Calculated properties

| formula | symmetry | system | theory | remark | result |
|---|---|---|---|---|---|
| Ni₃Cu₃Sn₂ | #25 | -1% (001) biaxial strain | DFT-PBEsol | - | mean atomic volume 13.1 Å3/atom |
| CsSr₂V₃O₁₀ | #123 | - | PBE+U | - | net magnetization 0.00 Bohr magnetons per atom |
| SnSSe | - | sheet, +0.75% uniaxial strain in its plane, at right angles to a shortest lattice vector | DFT-r2SCAN | doubtful | ionization potential (IP) 6.70 eV |
| GaAl₆As₅Sb₂ | #160 | -1.6% (0001) biaxial strain | DFT-PBEsol | - | length of lattice vector a 4.048 Å; c lattice constant 71.22 Å; calculated density 4.188 g cm⁻³; mean distance to the closest neighbouring atom 2.478 Å; distance from aluminum to the closest atom in its first coordination shell 2.457 Å; d_max from Al to its first coordination shell 2.651 Å |
| HfPtS₄ | #10 | - | PET-MAD-S 1.6+D3(BJ) (machine-learned potential) | - | incompressibility 40 GPa |
| Pb₄Zn₂SeTe₅ | #6 | - | DFT-PBE | doubtful | directionally averaged hole effective mass (harmonic mean) 0.534 m0 |
| La₂YAlO₆ | #123 | - | DFT-r2SCAN | - | mean atomic volume 13.4 Å3/atom |
| BaSrZr₂O₆ | #38 | sheared by +1.5% between the [010] and [001] axes | SevenNet-l3i5+D3(BJ) (machine-learned potential) | - | strain energy per atom 0.409 meV atom⁻¹; shear stress 1.076 GPa |